atomic hydrogen on the silicon-terminated (112) face of tetragonal MoSi₂ precovered with oxygen at 12.1 atoms/nm² (slab area 1.24 × 10⁻¹⁴ cm² per cell) was studied in optB88-vdW//rev-vdW-DF2 (remark: the same calculation in rev-vdW-DF2 missed its lab check on clean surfaces; the surface itself rearranges; the layer has a lower arrangement that the search missed; may include a further rebuilding of the surface), where its formation energy relative to H₂(g) equals -0.23 eV and its shift in adsorption energy vs. the clean surface (positive if weaker) equals 0.30 eV. Within a mean-field microkinetic model on rev-vdW-DF2 (worse than guessing on published processes), thermal ALD of Mo3Si on Si-terminated Mo3Si(110) from MoF6, then Si3H8 (doses: 10 Pa for 2 s then 100 Pa for 10 s, with 5 s purges) (remark: this model missed its lab check; some by-products' volatility is assumed; saturation is unsure, as dense layers rebuild the surface; self-limited growth, off the film's composition) is found to have a net Mo growth per cycle at 100 °C of 0.33 atoms/nm² and a net Si growth per cycle at 100 °C of 0.66 atoms/nm². the gas-phase reaction SiCl(NMe2)3 → Si(NMe2)3 + Cl was studied in ωB97M-V//PBE0-D3(BJ), where its bond dissociation enthalpy at 298 K equals 508.2 kJ mol⁻¹, its Gibbs free energy change of the reaction at 298 K and 1 bar equals 466 kJ mol⁻¹, its Gibbs free energy change of the reaction at 500 K and 1 bar equals 437 kJ mol⁻¹ and its Gibbs free energy change of the reaction at 700 K and 1 bar equals 408 kJ mol⁻¹. Within DFT-r2SCAN, an O atom (bonded to 4 Zn; 2.63 Å from the defect) at an O vacancy holding one H (charge -1; as H on metal; the missing O was bonded to 1 In, 1 Ga and 2 Zn; nearest metals Zn at 2.0 Å, Ga at 2.0 Å, In at 2.1 Å, Zn at 2.3 Å and Zn at 3.4 Å) in amorphous In-Ga-Zn-O (In:Ga:Zn = 1:1:2) (remark: such values missed their lab check; a learned potential made the glass; it may ionize in a larger cell; metals trap two of the electrons, and in HSE06 such forms are almost never as stable as charge +1) is found to have a ¹⁷O quadrupole coupling C_Q (eQV_zz/h) of 3.61 MHz and an EFG asymmetry parameter η of 0.31. Within ωB97M-V without VV10//ωB97X-D3(BJ), gaseous SiCp (name: (cyclopentadienyl)silicon) (remark: not checked against measurements) is found to have a rotationally averaged electronic polarisability in the static limit of 13.8 Å3. Na₅Sn₂ in R3̄m (r2SCAN-optimized geometry) was studied in DFT-HSE06, where its specific Sharvin conductance, (0001) plane equals 0.169 ×10¹⁵ S/m², its specific Sharvin conductance, (101̄0) plane equals 0.230 ×10¹⁵ S/m², its specific Sharvin conductance, (112̄0) plane equals 0.228 ×10¹⁵ S/m² and its specific Sharvin conductance, (101̄1) plane equals 0.230 ×10¹⁵ S/m². Within DFT-r2SCAN, F_O in low-density a-InGaZnO₄ (4.75 g/cm³) (n-type limit (E_F at the CBM), chemical potentials set by ½F₂ and ½O₂, original first shell of the O site: Zn at 2.06 Å, In at 2.07 and 2.09 Å) (remark: a learned potential made the glass; not checked against measurements; one site in one model) is found to have an E_form, charge state +1 of -1.09 eV and an E_form, charge state -1 of -0.77 eV. Within ωB97M-V/C-PCM//B3LYP-D4, Si–N bond cleavage by aqueous OH⁻ in the silicon nitride cluster model Si(NH₂)₂F-NHSiH₃ (plus 3 explicit H2O, etchant conc. 1 M, proceeding associatively) (remark: this method missed its lab check; ωB97M-V's Si-N barriers are far below those from measured etch rates) is found to have an overall free-energy barrier ΔG‡ (25 °C, largest climb from the reactants or any earlier minimum) of 50.8 kJ mol⁻¹ and a decadic logarithm of the Eyring–Polanyi rate per bond in s⁻¹ at 25 °C with etchant at 1 mol dm⁻³ of 3.9. In experiments on VSi2 (P6222), the work function is 3.2 eV (298 K). Within RPBE//rev-vdW-DF2, the (101̄3) surface of VSi₂ in P6₂22 (outer planes as cut: Si/V2/Si/Si2 at depths of 0.0/0.3/0.7/1.0 Å) (remark: not checked against measurements) is found to have an E_vac − E_F of 3.87 eV. A substitutional Ta dopant (Ta_Si) in Si (q = -1, 2S = 2, no scattering by free electrons or holes) was studied in HSE06 (partly with r²SCAN force constants) + T-matrix and Boltzmann transport (remark: the same calculation in r2SCAN missed its lab check on dopants that give free carriers; leaves out scattering by the defect's spin or reorientation; from a small supercell, whose images affect the defect strongly), where its lattice thermal conductivity at 300 K for a defect concentration of 1 × 10¹⁷ cm⁻³ equals 171 W/(m K), its κ_lat(300 K) at a defect concentration of 1×10¹⁸ cm⁻³ equals 159 W/(m K), its phonon contribution to the thermal conductivity at 300 K with 1 × 10¹⁹ defects per cm³ equals 121 W/(m K) and its lattice thermal conductivity κ_L (300 K, 1e20 defects/cm³) equals 54.9 W/(m K). Within DFT-PBEsol, LuIrGe in Pnma (at the r2SCAN equilibrium geometry, lattice constants ordered b < a < c) is found to have a ρλ along the a axis at constant λ of 41.1 ×10⁻¹⁶ Ω m², a (ρ₀λ)_b, constant mean free path of 25.8 ×10⁻¹⁶ Ω m², a ρ₀λ product along c (constant mean free path approximation) of 31.8 ×10⁻¹⁶ Ω m² and a resistivity times electron mean free path (same λ for all states, from the directional mean of the conductivity) of 31.7 ×10⁻¹⁶ Ω m². An O atom (neighbours Zn at 1.95 Å (which has 4 O), In at 2.04 Å (5 O), In at 2.09 Å (6 O)) in amorphous In-Ga-Zn-O (In:Ga:Zn = 5:1:6) (quenched sample no. 4, free of defects, convolved with a 1 eV broadening function, energies calibrated on the observed peak of ZnO) was studied in LAK with a full core hole on r²SCAN geometries (remark: not checked against measurements; a learned potential made the glass), where its O K-edge XANES peak height (absolute cross section, peak 1 of 4) equals 0.69 Mb, its O K-edge absorption cross section at the 2nd of 4 peaks equals 0.73 Mb, its O K-edge XAS peak height (absolute cross section, 3rd of 4 peaks) equals 0.88 Mb and its σ_abs at the 4th of 4 O K-edge maxima equals 0.30 Mb.